Task: estimate the r²SCAN ΔSCF on r²SCAN+rVV10 geometries result for a W atom (in F5W; bonded to 5 F, and to O of the surface) of the adsorbed product of the step O-H* + WF6 → O-WF5* + HF on surface-hydroxylated bixbyite-structured In2O3(111) bearing 3.4 bridge-bonded OH per nm² (areal coverage of 0.56 per square nanometer) (remark: not checked against measurements; the product may have lower forms; less sure for a transition metal in a compound).
Answer: initial-state contribution to the W 4f7/2 core-level shift relative to W bonded to 6 F in gas-phase WF6 -2.21 eV

Q: What does r²SCAN ΔSCF on r²SCAN+rVV10 geometries give for a W atom (in C10H24N3W; bonded to 3 N, and to 3 N and Al of the surface) of reacted W(NtBu)2(NMe2)2 (split into C10H24N3W (on Al and N) and C2H6N (on Al)) on clean AlN(10-10) (areal coverage of 0.59 per square nanometer) (remark: not checked against measurements; other products may be lower; less sure for a transition metal in a compound)?
A: The initial-state part of the W 4f7/2 shift (relative to W bonded to 4 N in gaseous W(NtBu)2(NMe2)2) is 2.10 eV.